Computed values

Formula & Case & Theory & Remark & Quadrupole coupling C_Q of ⁶⁷Zn [MHz] & Field-gradient asymmetry η \\
\hline
amorphous InGaZnO$_{4}$ & Zn atom (bonded to 5 O; 3.44 Å from the defect) at an O vacancy (charge 0; the missing O was bonded to 2 In and 1 Zn; nearest metals In at 1.8 Å, In at 1.8 Å, Zn at 2.9 Å, Zn at 3.4 Å and Ga at 3.6 Å) & r2SCAN meta-GGA & such values missed their lab check; a learned potential made the glass & 34.3 & 0.73 \\